First-principles data

Within GGA-PBEsol, scandium replacing silver at the pure edge (1/2)⟨110⟩ dislocation in Ag (metallic silver) in Fm3̄m (b = 1/2⟨110⟩, line direction ⟨112⟩, slip plane (111), defect spacing of 9.9 Å along the line) (remark: the same calculation in r2SCAN missed its lab check) is found to have a defect–dislocation binding energy, positive for attraction of 0.11 eV.

Within GGA-PBEsol, an isolated Ir atom on F–Si(111) with one F bonded to every outermost Si atom (remark: the same calculation in r2SCAN+rVV10 missed its lab check on barriers; it lies within the top layers, so is no ordinary adatom; the saddle lies beneath the surface; an idealized termination) is found to have an Ea for hopping along the fast-diffusion direction of 0.329 eV.

A Ga atom (bonded to 4 O; 2.25 Å from the defect) at interstitial H (charge -1; as a hydroxyl; nearest metals Ga at 2.3 Å, Ga at 2.5 Å, Ga at 2.7 Å, Ga at 2.8 Å and Ga at 3.0 Å) in Ga₂O₃ in the amorphous phase was studied in r²SCAN (remark: not checked against measurements; a learned potential made the glass; metals trap two of the electrons; includes a lasting rearrangement of the glass; without the cell's charged background, about 0.2 eV higher per unit of positive charge; with the core hole its sign may differ), where its Ga 1s binding energy shift without final-state effects, relative to the Ga average in the defect-free film equals 0.18 eV and its ΔEB(Ga 1s, initial state) with respect to the same site in the defect-free cell equals 0.22 eV.

One HF molecule in amorphous Si₄₄O₆₆ (SiOₓ, x = 1.5) (most stable site in a single supercell, center 2.51 Å from the nearest unperturbed host atom, shortest guest–host distance d(H–O) = 1.59 Å, static) was studied in r2SCAN+rVV10 (remark: the glass is a bond-switching model), where its QTAIM charge of the molecule equals -0.05 e, its intramolecular bond distance equals 0.965 Å, its greatest distance moved by any atom of the glass equals 0.09 Å and its strain energy of the glass network equals 0.08 eV.

Hg_Ti in rutile titanium(IV) oxide (total spin moment of 1 μB in the +1 charge state and 0 μB in the 0 charge state) was studied in HSE06 (remark: one charge is never the lowest (negative U); depends on the cell's size; the host also self-traps holes; such energies were too low in their lab check), where its vertical photoionisation energy for hole release from charge state +1 equals 1.81 eV.

Within r2SCAN molecular dynamics, one impact of a neutral 25 eV He atom on restructured model of amorphous Si₃N₄ containing NH₂ and NH (normal incidence, impact parameters 1.12 Å to N (4.2 Å deep) and 0.41 Å to Si (5.2 Å deep), slab at 0 K, depth measured from the topmost host atom, positive inward) (remark: the pseudopotentials make the closest collision's repulsion too low; one trajectory, not a mean; a learned potential made the glass) is found to have a kinetic energy of the impinging particle at a simulation time of 11.7 fs of 22.68 eV, a kinetic energy of the impinging particle at a simulation time of 13.7 fs of 18.41 eV, a kinetic energy of the impinging particle at a simulation time of 17 fs of 9.17 eV, a kinetic energy of the impinging particle at a simulation time of 21.9 fs of 13.83 eV, a kinetic energy of the impinging particle at a simulation time of 31.2 fs of 13.02 eV and a kinetic energy of the impinging particle at a simulation time of 44 fs of 13.08 eV.

The reaction O-H* + WCl6 → O-WCl5* + HCl (first ligand exchange) on α-cristobalite SiO₂(101) at a hydroxyl coverage of 4.9 nm⁻² (one OH per silanol Si) (periodic cell with a 1.63 nm² cross section) was studied in rev-vdW-DF2//r2SCAN+rVV10 (remark: not checked against measurements), where its pre-reaction adsorption energy (negative = energetically favorable) equals -0.47 eV, its energy of the separated products relative to the separated reactants equals -0.53 eV, its energy of reaction with all products still adsorbed, relative to the isolated reactants equals -0.72 eV and its energy cost of releasing the product molecule from the surface into the gas phase equals 0.20 eV.

Within r2SCAN+rVV10, tetragonal (P42/nmc) Hf0.25Zr0.75O2 with Ga on 12.5% of the cation sites and compensating vacancies on 3.12% of the O sites (stress-free, one quasi-random Zr21Hf7Ga4O62 cell) (remark: the tetragonal cell is distorted, and is tetragonal only on average) is found to have a V per cation of 33.07 Å³.